DFT results

When SiH4 adsorbed on methylated amorphous SiO2 (a model of SiOCH), with 2.8 Si-CH3 and 1.4 OH per nm² (1.45 nm² cell, gas at 10 Pa) is calculated with transition-state theory on optB88-vdW//r2SCAN+rVV10 (remark: not checked against measurements; one patch of a glass that a learned potential made; the slab may have a lower form), the log10 of the equilibrium fractional coverage by the intact molecule at 250 °C, ignoring reactions is -6.2.
When butanethiol adsorbed on clean TiN(100) (1.16 nm² surface unit cell, gas-phase pressure of 10 Pa) is calculated with transition-state theory on rev-vdW-DF2//r2SCAN+rVV10 (remark: not checked against measurements), the log10 of the equilibrium fractional coverage by the intact molecule at 250 °C, ignoring reactions is -5.2.
We ran transition-state theory on optB88-vdW//r2SCAN+rVV10 on tricarbonyl(trimethylenemethane)ruthenium adsorbed on a full inhibitor layer of (dimethylamino)trimethylsilane (bound by SiMe3(NMe2) + H* → SiC3H9* + C2H7N; 2.0 per nm²), less one molecule per cell, on beta-Si<sub>3</sub>N<sub>4</sub> (0001) with 6.0 OH and 6.0 NH groups per nm² (1.50 nm² surface unit cell, gas-phase pressure of 10 Pa) (remark: not checked against measurements; the slab has a lower form; with estimated vibrations) and found that its log10 of the equilibrium fractional coverage by the intact molecule at 250 °C, ignoring reactions is -6.3.
When diethyl disulfide adsorbed on bare W(110) (1.13 nm² cell, gas at 10 Pa) is calculated with transition-state theory on r2SCAN+rVV10 (remark: a lower, reacted state exists), the log10 of the equilibrium fractional coverage by the intact molecule at 250 °C, ignoring reactions is 0.0.
We ran transition-state theory on r2SCAN+rVV10 on tricarbonyl(trimethylenemethane)ruthenium adsorbed on a full inhibitor layer of aniline (bound by aniline + OH* → C6H6N* + H2O; 4.2 per nm²), less one molecule per cell, on amorphous HfO<sub>2</sub> with 6.7 OH/nm² (1.19 nm² surface unit cell, gas-phase pressure of 10 Pa) (remark: not checked against measurements; one patch of a glass that a learned potential made; with estimated vibrations) and found that its log10 of the equilibrium fractional coverage by the intact molecule at 250 °C, ignoring reactions is -8.9.
When acetylacetone (enol) adsorbed on Ru(0001) surface covered by disordered RuO<sub>2</sub> with 3.8 OH/nm² (Ru native-oxide model) (1.57 nm² surface unit cell, gas-phase pressure of 10 Pa) is calculated with transition-state theory on r2SCAN+rVV10 (remark: not checked against measurements; one patch of a glass that a learned potential made), the log10 of the equilibrium fractional coverage by the intact molecule at 250 °C, ignoring reactions is -1.9.
We ran transition-state theory on rev-vdW-DF2//r2SCAN+rVV10 on MoCl5 adsorbed on a full inhibitor layer of bis(dimethylamino)dimethylsilane (bound by SiMe2(NMe2)2 + H* → SiC4H12N* + C2H7N; 2.0 per nm²) on amorphous TiO<sub>2</sub> with 4.1 OH/nm² (1.46 nm² surface unit cell, gas-phase pressure of 10 Pa) (remark: not checked against measurements; one patch of a glass that a learned potential made; the adsorbed precursor is ionized, so this holds only at about one per cell; with estimated vibrations) and found that its log10 of the equilibrium fractional coverage by the intact molecule at 400 °C, ignoring reactions is -8.0.
We ran transition-state theory on rev-vdW-DF2//r2SCAN+rVV10 on dicarbonyl(methylcyclopentadienyl)(nitrosyl)molybdenum adsorbed on a full inhibitor layer of acetic acid (bound by AcOH → C2H3O* + O* + ½ H2; 3.9 per nm²) on bare Mo(110) slab (1.54 nm² surface unit cell, gas-phase pressure of 10 Pa) (remark: not checked against measurements; with estimated vibrations) and found that its log10 of the equilibrium fractional coverage by the intact molecule at 250 °C, ignoring reactions is -8.7.
When Mo(C6H6)2 adsorbed on a full inhibitor layer of aniline (bound by aniline + OH* → C6H6N* + H2O; 4.5 per nm²), less one molecule per cell, on amorphous Al<sub>2</sub>O<sub>3</sub> with 7.2 OH/nm² (1.11 nm² surface unit cell, gas-phase pressure of 10 Pa) is calculated with transition-state theory on r2SCAN+rVV10 (remark: not checked against measurements; a structure isn't fully relaxed; one patch of a glass that a learned potential made; the slab has a lower form; with estimated vibrations), the log10 of the equilibrium fractional coverage by the intact molecule at 250 °C, ignoring reactions is -6.9.
We ran transition-state theory on rev-vdW-DF2//r2SCAN+rVV10 on trihydrido(trimethylamine)aluminium adsorbed on a full inhibitor layer of aniline (bound by aniline → C6H6N* + ½ H2; 1.9 per nm²) on bare Ru(0001) slab (1.57 nm² surface unit cell, gas-phase pressure of 10 Pa) (remark: not checked against measurements; with estimated vibrations) and found that its log10 of the equilibrium fractional coverage by the intact molecule at 250 °C, ignoring reactions is 0.0.
We ran transition-state theory on HSE06-D3(BJ)//r2SCAN+rVV10 on (tert-butyl)phosphine adsorbed on clean Si(100)-p(2×2) with buckled dimers (1.18 nm² surface unit cell, gas-phase pressure of 10 Pa) (remark: not checked against measurements) and found that its log10 of the equilibrium fractional coverage by the intact molecule at 250 °C, ignoring reactions is 0.0.
When ethanol adsorbed on NH<sub>2</sub>/NH<sub>3</sub>-terminated AlN(0001), with NH<sub>2</sub> on 3/4 and NH<sub>3</sub> on 1/4 of the topmost Al atoms (1.00 nm² surface unit cell, gas-phase pressure of 10 Pa) is calculated with transition-state theory on optB88-vdW//r2SCAN+rVV10 (remark: not checked against measurements; the polar slab has an unscreened field), the log10 of the equilibrium fractional coverage by the intact molecule at 250 °C, ignoring reactions is -7.8.
When HfCl4 adsorbed on a full inhibitor layer of ethanethiol (bound by EtSH → C2H5S* + ½ H2; 6.1 per nm²), less one molecule per cell, on bare Cu(111) slab (1.48 nm² surface unit cell, gas-phase pressure of 10 Pa) is calculated with transition-state theory on optB88-vdW//r2SCAN+rVV10 (remark: not checked against measurements; the inhibitors move aside, over an unknown barrier; with estimated vibrations), the log10 of the equilibrium fractional coverage by the intact molecule at 250 °C, ignoring reactions is -2.8.
We ran transition-state theory on optB88-vdW//r2SCAN+rVV10 on bis(acetylacetonato)dicarbonylruthenium adsorbed on pristine C54-TiSi<sub>2</sub>(001) (1.57 nm² surface unit cell, gas-phase pressure of 10 Pa) (remark: not checked against measurements; a lower, reacted state exists; includes a rearrangement of the surface; the adsorbed molecule has a nearly broken bond; the slab has a lower form) and found that its log10 of the equilibrium fractional coverage by the intact molecule at 250 °C, ignoring reactions is 0.0.
When tricarbonyl(trimethylenemethane)ruthenium adsorbed on a full inhibitor layer of acetylacetone (enol) (bound by Hacac → C5H7O2* + ½ H2; 2.4 per nm²), less one molecule per cell, on bare Pt(111) (1.67 nm² cell, gas at 10 Pa) is calculated with transition-state theory on optB88-vdW//r2SCAN+rVV10 (remark: not checked against measurements; with estimated vibrations), the log10 of the equilibrium fractional coverage by the intact molecule at 250 °C, ignoring reactions is 0.0.
We ran transition-state theory on r2SCAN+rVV10 on SiH3Cl adsorbed on clean Si<sub>0.5</sub>Ge<sub>0.5</sub>(100)-p(2×2) with buckled dimers (1.22 nm² surface unit cell, gas-phase pressure of 10 Pa) (remark: not checked against measurements; one random arrangement of the alloy) and found that its log10 of the equilibrium fractional coverage by the intact molecule at 250 °C, ignoring reactions is -7.2.
When tricarbonyl(trimethylenemethane)ruthenium adsorbed on a full inhibitor layer of trimethoxy(propyl)silane (bound by Si(nPr)(OMe)3 + H* → SiC5H13O2* + CH4O; 2.3 per nm²) on m-ZrO<sub>2</sub>(-111) hydroxylated with 4.5 bridging OH nm⁻² (1.33 nm² surface unit cell, gas-phase pressure of 10 Pa) is calculated with transition-state theory on optB88-vdW//r2SCAN+rVV10 (remark: not checked against measurements; with estimated vibrations), the log10 of the equilibrium fractional coverage by the intact molecule at 250 °C, ignoring reactions is -8.9.
We ran transition-state theory on HSE06-D3(BJ)//r2SCAN+rVV10 on RuO4 adsorbed on amorphous MoO3 with 4.1 OH per nm² (a model of molybdenum's native oxide) (1.46 nm² cell, gas at 10 Pa) (remark: not checked against measurements; one patch of a glass that a learned potential made) and found that its log10 of the equilibrium fractional coverage by the intact molecule at 250 °C, ignoring reactions is -8.4.